* Mg16SnTe18 (P3), interstitial Ag: r2SCAN+rVV10 (remark: in a cell of 35 atoms) relaxation volume of one Ag interstitial 25.3 Å³
* GeO2 (Cm), interstitial Ag: r2SCAN meta-GGA relaxation volume of one Ag interstitial 24.2 Å³, change in total magnetic moment of the cell on adding one Ag atom 0.00 μ_B
* Mg30SnSe32 (Amm2, orthorhombic), point defect Ag_i: r2SCAN+rVV10 relaxation volume of one Ag interstitial 9.3 Å³, change in total magnetic moment of the cell on adding one Ag atom 0.93 μ_B
* LuTa3O9 (P21/m, monoclinic), point defect Ag_i: r2SCAN meta-GGA relaxation volume of one Ag interstitial 13.9 Å³, change in total magnetic moment of the cell on adding one Ag atom 0.78 μ_B